Calculated properties

a (001)-oriented orthorhombic TiNiSi surface (13.9-Å-thick slab) was studied in PBEsol, where its surface energy σ equals 2.94 J/m^2.
a (100)-oriented Mg$_{2}$CdO$_{3}$ surface in C2/m, no. 12 (6.6-Å-thick slab) was studied in PET-MAD-S 1.6+D3(BJ) (machine-learned potential), where its surface energy σ equals 0.95 J/m^2.
Within PET-OMAD-S (machine-learned potential), a (001)-oriented rutile-type tungsten dioxide surface (6.7-Å-thick slab) is found to have a surface energy σ of 1.80 J/m^2.
The (110) surface of TiCoCuAl in Pmm2 (6.5 Å film) was studied in PBEsol, where its surface energy σ equals 1.69 J/m^2.
Within PET-OMAD-S+D3(BJ) (machine-learned potential), a (110)-oriented ordered KBr$_{0.5}$I$_{0.5}$ surface in P4/mmm, no. 123 (8.9-Å-thick slab) is found to have a surface energy σ of 0.32 J/m^2.
Within LDA, a (11$\bar{2}$0)-oriented NiCu surface in P$\bar{6}$m2, no. 187 (4.9-Å-thick slab) (remark: doubtful: it includes the strain energy of another functional's geometry) is found to have a surface energy σ of 2.58 J/m^2.
Within LDA, the (100) surface of In2Al3As5 in Imm2 (4.1 Å film) (remark: doubtful: it includes the strain energy of another functional's geometry) is found to have a surface energy σ of 0.67 J/m^2.
Within PW91, a (11$\bar{2}$0)-oriented MgBC surface in P$\bar{6}$m2, no. 187 (5.7-Å-thick slab) (remark: doubtful: it includes the strain energy of another functional's geometry) is found to have a surface energy σ of 1.49 J/m^2.
Within LDA+U, a (11$\bar{2}$0)-oriented ordered Mg$_{0.2}$Zn$_{0.8}$S surface in R3m, no. 160 (7.8-Å-thick slab) (remark: doubtful: it includes the strain energy of another functional's geometry) is found to have a surface energy σ of 0.63 J/m^2.
Within PBEsol, the (010) surface of AlTaO4 in Pbcn (16.9 Å film) is found to have a surface energy σ of 1.38 J/m^2.
Within PBEsol, a (101)-oriented Co$_{2}$NiSi$_{6}$ surface in I4/mmm, no. 139 (3.7-Å-thick slab) (remark: doubtful: it includes the strain energy of another functional's geometry) is found to have a surface energy σ of 1.93 J/m^2.
a (100)-oriented PdSn surface in Pnma, no. 62 (9.3-Å-thick slab) was studied in PBE, where its surface energy σ equals 1.10 J/m^2.
Within PET-OMAD-S (machine-learned potential), a (110)-oriented ZrTiGe$_{2}$Si$_{2}$ surface in F222, no. 22 (4.4-Å-thick slab) is found to have a surface energy σ of 1.35 J/m^2.
Within r2SCAN, a (11$\bar{2}$0)-oriented HfVN$_{2}$ surface in P$\bar{6}$m2, no. 187 (3.6-Å-thick slab) (remark: doubtful: it includes the strain energy of another functional's geometry) is found to have a surface energy σ of 1.45 J/m^2.
Within PBEsol, the (100) surface of Ba3Ge2 in P43212 (12.5 Å film) is found to have a surface energy σ of 0.61 J/m^2.
Within MS2, a (11$\bar{2}$0)-oriented cesium hexafluoroarsenate surface in R$\bar{3}$, no. 148 (11.1-Å-thick slab) (remark: doubtful: it includes the strain energy of another functional's geometry) is found to have a surface energy σ of 0.08 J/m^2.
a (100)-oriented manganese arsenide surface in Pnma, no. 62 (5.4-Å-thick slab) was studied in PBEsol, where its surface energy σ equals 2.02 J/m^2.
a (010)-oriented TiPdSi$_{2}$ surface in Pmc2$_{1}$, no. 26 (9.5-Å-thick slab) was studied in PBEsol, where its surface energy σ equals 1.55 J/m^2.
a (110)-oriented half-Heusler titanium cobalt antimonide surface (6.2-Å-thick slab) was studied in PBEsol (remark: doubtful: it includes the strain energy of another functional's geometry), where its surface energy σ equals 2.17 J/m^2.
Experimentally, SiO2 (amorphous, fused silica) has a mean surface energy of 0.3 J/m² (approximate, solid-vapour). The (100) surface of stishovite (SiO2) in P42/mnm (6.3 Å film) was studied in r²SCAN+rVV10 (remark: doubtful: it includes the strain energy of another functional's geometry), where its surface energy σ equals 1.67 J/m^2.
Within MACE-MPA-0 (machine-learned potential), a (110)-oriented CsCl-type TiFe surface (12.4-Å-thick slab) is found to have a surface energy σ of 2.39 J/m^2.
a (001)-oriented calcium magnesium silicide surface in Pnma, no. 62 (4.1-Å-thick slab) was studied in LDA (remark: doubtful: it includes the strain energy of another functional's geometry), where its surface energy σ equals 0.87 J/m^2.
Within PBE, a (100)-oriented ordered Ta$_{0.5}$Nb$_{0.5}$N surface in Imm2, no. 44 (7.4-Å-thick slab) is found to have a surface energy σ of 2.94 J/m^2.
Within PBEsol, a (110)-oriented MgLu$_{2}$Ga surface in Fm$\bar{3}$m, no. 225 (10.0-Å-thick slab) is found to have a surface energy σ of 1.10 J/m^2.